Computed values

F-43m ZnSe with [P_Se] = 1.4×10²¹ cm⁻³ (6.25% of Se sites), neutral dopants arranged periodically, fixed undoped r2SCAN cell, without spin-orbit interaction by LAK on r2SCAN geometries (remark: not checked against measurements) → Fermi level below the valence band edge (undoped host with as many holes in rigid bands) 0.220 eV, density of states at the Fermi level (undoped host with as many holes in rigid bands) 9.7e+21 per eV per cm³
gas-phase conversion of SnCl2 to Sn(SiHCl2)Cl via silylation by SiH2Cl2 with release of HCl by PBE0-D3(BJ)//ωB97X-D3(BJ) (remark: not checked against measurements; the saddle lies below the separated products) → activation enthalpy at 298 K (from separated reactants, singlet path) 112.8 kJ/mol
one Au atom on free-standing monolayer 1H-MoS2 with two S vacancies, one in each face and as close as they can be, at 6% biaxial tension by HSE06+rVV10 on r2SCAN+rVV10 geometries (remark: the same calculation in r2SCAN+rVV10 missed its lab check) → binding energy (at its deepest site, against the free atom, positive if bound) 4.70 eV, energy relative to the free atom (at the transition state for passing through) -4.74 eV, energy relative to an adatom on the pristine sheet (at its deepest site) -3.60 eV, energy relative to an adatom on the pristine sheet (at the transition state for passing through) -3.64 eV
rutile GeO2 (space group P4_2/mnm, No. 136), H(i)–v(O) center, q = +1, C2v by RPBE at r2SCAN's lattice (remark: the H fills the vacancy) → mean distance from H to 2 Ge neighbours (for the defect's H) 1.850 Å
free-standing (001) slab of polar orthorhombic (Pca21) HfO2 with 6 cation layers, polar direction [001], H2O taken up on top and bottom (1 each per 26 Å² cell), faces identified by the polarization of the freshly cut slab by r2SCAN+rVV10 (remark: not checked against measurements; the film left that phase as it relaxed, and what it became depends on the search) → excess energy per surface area (mean of both faces, relative to the crystal and free H2O at 0 K) 0.689 J/m², energy relative to the bulk monoclinic (P21/c) phase and free H2O at 0 K 232.6 meV per cation
amorphous In-Ga-Zn oxide (In:Ga:Zn = 1:1:2), Zn atom (neighbours O at 1.91, 1.98 and 2.05 Å; nearest metal In at 3.00 Å; 2.16 Å from the defect) at an O vacancy with one H 4.7 Å away (charge 0; as H on metal; the missing O was bonded to 1 In and 2 Zn; the metals nearest to the vacant site are In at 1.6 Å, Zn at 2.2 Å, Zn at 2.4 Å, Zn at 3.1 Å and Ga at 3.4 Å) by r2SCAN (remark: a learned potential made the glass; it may ionize in a larger cell; this form is never the stable one in HSE06) → net s spin on the atom (in its PAW sphere) 0.020 electrons, net p spin on the atom (in its PAW sphere) 0.020 electrons, net d spin on the atom (in its PAW sphere) 0.011 electrons
(Mg, Nb) co-doped BaTiO3 perovskite (1 Mg and 2 Nb on Ti sites per 8 f.u.), lowest-energy configuration found, zero stress, space group Cm, pseudocubic axes with a ≤ b ≤ c by r2SCAN+rVV10 (remark: not checked against measurements; includes local shifts around the defects) → mean polar displacement of Ti along a 0.066 Å, mean polar displacement of Ti along b 0.112 Å, mean polar displacement of Ti along c 0.112 Å
the aqueous cleavage of the Si-N bond of SiF3-NHBH2 (a cluster model of SiBN) by water, 3 further explicit waters, in pure water, an alternative to the lowest path found, associative path by LC-ωPBE-D3(BJ)/SMD//B3LYP-D4 (remark: this method missed its lab check; rough, as a constrained structure stands in for a saddle; a structure keeps a stray imaginary mode; ωB97M-V's Si-N barriers are far below those from measured etch rates) → Gibbs energy barrier at 25 °C (largest rise from the reactants or any minimum reached first) 45.5 kJ/mol